## Ga2In4PdLa in P4/mmm, tetragonal, substitutional Mg on the In site, substitution level 1/16
rev-vdW-DF2 results
remark: doubtful: it includes the strain energy of another functional's geometry
substitution energy: -0.41 eV

## Ra2CuPoO6 in Fm-3m, Br substituting for Po, 1 in 4
r2SCAN+SOC results
remark: doubtful: it includes the strain energy of another functional's geometry
substitution energy: 3.45 eV

## potassium tetrafluoropalladate(II) in P4/mmm, tetragonal, substitutional O on the F site, substitution level 1/16
r²SCAN results
substitution energy: 2.83 eV

## Rh3Ir3Sc2B4 in P2/m, monoclinic, substitutional Pt on the Ir site (site 1 of 2), substitution level 1/6
LDA results
remark: doubtful: it includes the strain energy of another functional's geometry
substitution energy: 0.10 eV

## Pb5SSe2Te2 in Fmm2, orthorhombic, substitutional Sb on the Te site (site 1 of 2), substitution level 1/6
SCAN results
remark: doubtful: it includes the strain energy of another functional's geometry
substitution energy: 1.10 eV

## CrRu3 in P-6m2, Mo substituting for Cr, 1 in 9
MACE-MPA-0 (machine-learned potential) results
substitution energy: -0.12 eV

## SnAuScS2Se in Cmcm, orthorhombic, substitutional Ag on the Au site, substitution level 1/6
HSE06 results
remark: doubtful: it includes the strain energy of another functional's geometry
substitution energy: -0.02 eV

## Ta4W3 in R-3m, Zr substituting for Ta (next to 4 Ta and 4 W), 1 in 16
SevenNet-0 (machine-learned potential) results
substitution energy: 0.68 eV

## PbSnSTe in P1, Se substituting for Te (next to 2 Pb and 4 Sn), 1 in 8
r²SCAN results
remark: doubtful: it includes the strain energy of another functional's geometry
substitution energy: -0.32 eV

## CdMg3O4 in Pmn21, orthorhombic, substitutional Cu on the Cd site, substitution level 1/4
PBEsol results
substitution energy: 1.94 eV

## L12 PtFe3 in Pm-3m, cubic, substitutional Ru on the Pt site, substitution level 1/8
SevenNet-0 (machine-learned potential) results
substitution energy: 0.46 eV

## La5Si3O in Fmmm, orthorhombic, substitutional F on the O site, substitution level 1/4
r²SCAN results
substitution energy: 0.22 eV